{"compound": "ZrSeF2", "space_group": "No. 123", "system": "Sb incorporated on the Zr sublattice (Sb_Zr), 1 of 8 replaced", "method": "r2SCAN", "substitution energy [eV]": 6.8}